Simulation summary

PBE run on Sn2CdZnO6 [No. 8], -1.5% uniaxial strain along [001] finished: CBM effective mass = 0.21 m0
r2SCAN run on Cu2AgNi [No. 119], +2.4% uniaxial strain along [110], other dimensions held finished: density of electronic states g(E) within roughly 0.2 eV on either side of the Fermi level = 0.451 states/eV per atom, mean Fermi speed = 5.922 10⁵ m/s, strain-induced change in total energy = 4.563 meV/atom, uniaxial stress σ (positive in tension) = 4.950 GPa
MACE-MPA-0 (machine-learned potential) run on Pb3Se2Te [No. 164] finished: lowest ω_opt(Γ) (< 0 if imaginary) = 35.30 1/cm
PBE run on GaInPAs [No. 25], +1.5% biaxial strain in the (001) plane, other dimensions held finished: mean NN distance = 2.512 Å, minimum first-shell coordination distance d_min of In = 2.595 Å, maximum distance from In to its first-shell neighbors = 2.657 Å
LDA run on YDy [No. 166] finished: density of electronic states g(E) within roughly 0.2 eV on either side of the Fermi level = 5.718 states/eV per atom, mean Fermi speed = 0.812 10⁵ m/s, spin polarisation of the electronic states near the Fermi level = -76.16 %, max. atomic spin moment m_s = 4.616 μB, energy relative to the P-6m2 phase = 3.91 meV/atom
SevenNet-l3i5 (machine-learned potential) run on TiZrSe4 [No. 115] finished: E_f = -0.95 eV/atom
PBE+D3(BJ) run on Sn3SSe5 [P3m1], +2% biaxial strain in the (0001) plane, other dimensions held finished: strain-induced change in total energy = 7.910 meV/atom, mean in-plane stress σ_∥ (positive = tensile) = 2.455 GPa
PBE+D3(BJ) run on CaCdCl4, sheet finished: conduction band minimum below the vacuum level = 3.91 eV
rSCAN run on VTaGe2Si2 [No. 8] (remark: doubtful: it includes the strain energy of another functional's geometry) finished: E_f = -0.21 eV/atom
PBEsol run on Sr6Ru2ZnO12 [C2/m], at 6 GPa finished: calculated band-gap energy = 0.00 eV
PBE run on Co2ReMoP2 [No. 31] finished: mass density = 10.62 g/cm³, mean NN distance = 2.235 Å, cell parameter a = 3.771 Å, unit-cell parameter b = 5.714 Å, unit-cell parameter c = 6.704 Å, mean radius of the first coordination shell around the molybdenum site = 2.348 Å
LDA run on ReAg2Cl6 [R-3] finished: max. atomic spin moment m_s = 2.304 μB
PBE0 run on SnPtS4 [P3m1], +1.6% biaxial strain in the (0001) plane finished: calculated band-gap energy = 1.90 eV
GFN1-xTB (tight binding) run on Nb2S3Se [No. 156] finished: lowest ω_opt(Γ) (< 0 if imaginary) = -46.52 1/cm
HSE06 run on rock-salt germanium(II) sulfide [No. 225] (remark: doubtful: the k-points may have missed a band edge, or a crossing of bands) finished: calculated band-gap energy = 0.29 eV [lab value: GeS (phase not stated): band gap = 1.65 eV (indirect, bulk)]
PBEsol run on NiGe [P63/mmc] finished: E_f = -0.33 eV/atom
r2SCAN run on Ti2SrSnO6 [No. 123] (remark: doubtful: it includes the strain energy of another functional's geometry) finished: E_f = -2.94 eV/atom
revTPSS run on ruthenium oxide [No. 136] finished: density of electronic states g(E) within roughly 0.2 eV on either side of the Fermi level = 0.523 states/eV per atom
Stillinger-Weber (force field) run on Zn4Cd4STe7 [No. 8], -1% biaxial strain in the (100) plane finished: volume = 29.5 Å³/atom
BLYP run on VThB4 [No. 65] (remark: doubtful: it includes the strain energy of another functional's geometry) finished: E_f = -0.57 eV/atom
LDA run on In4GeO8 [No. 12] finished: CBM effective mass = 0.20 m0
PBEsol run on VNbTi2Si8 [No. 21] finished: volume = 13.6 Å³/atom
PBE run on Al2CuIrSc4 [No. 166], +1% biaxial strain in the (0001) plane finished: out-of-plane strain ε_⊥ for the (0001) orientation = -0.471 %
PBEsol run on HfSTe, freestanding sheet, on the lattice of MoSTe finished: density of electronic states g(E) within roughly 0.2 eV on either side of the Fermi level = 1.103 states/eV per atom